Calculated properties

crystal & symmetry & case & functional & remark & result \\
\hline
monoclinic ordered Hf₀.₅Ti₀.₅Pd₂O₆ & C2/m, no. 12 & - & SG4 & doubtful & hole conductivity effective mass (directional harmonic mean) 1.260 m0 \\
Li3TaNb2Co3Al3 & Imm2 & - & r²SCAN & doubtful & hole conductivity effective mass (directional harmonic mean) 0.402 m0 \\
InGa2AlAs4 & C2 & - & HSE & - & hole conductivity effective mass (directional harmonic mean) 0.163 m0; mixing energy relative to In₃AlAs₄ and Ga₃AlAs₄ in the I4̄2m structure 7.479 meV atom⁻¹ \\
triclinic KC₂N₅H₄O₆ & P1, no. 1 & 2D slab, 2L & r2SCAN+D3(BJ) & - & hole conductivity effective mass (directional harmonic mean) 2.438 m0 \\
monoclinic CdSrSbBr & C2/m, no. 12 & - & GGA-PBEsol & - & hole conductivity effective mass (directional harmonic mean) 0.237 m0 \\
orthorhombic CdCuCsSe₂ & Cmme, no. 67 & - & vdW-DF2 & doubtful & hole conductivity effective mass (directional harmonic mean) 1.033 m0 \\
tetragonal HgNaPS₄ & I4̄, no. 82 & - & GGA-PBEsol & - & hole conductivity effective mass (directional harmonic mean) 1.468 m0 \\
triclinic ordered Sn₀.₅Si₀.₅SSe & P1, no. 1 & - & HSE06+D3 & - & hole conductivity effective mass (directional harmonic mean) 0.530 m0 \\
rhombohedral SnIn₃Sr₃Ge₂H₃ & R3, no. 146 & - & r²SCAN & - & hole conductivity effective mass (directional harmonic mean) 0.130 m0; Hill shear modulus 31.40 GPa; Young's modulus (Voigt–Reuss–Hill average) 76.00 GPa; mixing energy relative to SrInGeH and SrInSnH in the P3m1 structure 2.696 meV atom⁻¹; isotropic Poisson ratio (VRH) 0.210; longitudinal wave speed cL in a polycrystal 4.025 km/s \\
hexagonal ordered Cs₀.₅K₀.₅S & P6̄2m, no. 189 & - & TPSS & doubtful & hole conductivity effective mass (directional harmonic mean) 2.868 m0 \\
monoclinic Sn₂HfS₄Se₂ & C2/m, no. 12 & 2D slab, 2L & rVV10 & - & hole conductivity effective mass (directional harmonic mean) 0.238 m0 \\
Cs2MoOCl5 & I4mm & - & LDA & - & hole conductivity effective mass (directional harmonic mean) 2.880 m0; maximum local spin moment 0.786 Bohr magnetons \\
monoclinic CuBaSbSe₃ & P2₁/m, no. 11 & - & HISS & doubtful & hole conductivity effective mass (directional harmonic mean) 1.068 m0 \\
monoclinic Ti₂Bi₂O₇ & C2/m, no. 12 & - & r²SCAN & - & hole conductivity effective mass (directional harmonic mean) 1.688 m0 \\
tetragonal SnZnCs₂Se₄ & I4̄2m, no. 121 & - & LDA & - & hole conductivity effective mass (directional harmonic mean) 0.524 m0; Hill shear modulus 13.94 GPa; Young's modulus (Voigt–Reuss–Hill average) 35.78 GPa; C11 45.66 GPa; C12 15.53 GPa; C13 10.99 GPa \\
rhombohedral TlCsO₂ & R3̄m, no. 166 & - & WC & doubtful & hole conductivity effective mass (directional harmonic mean) 1.111 m0 \\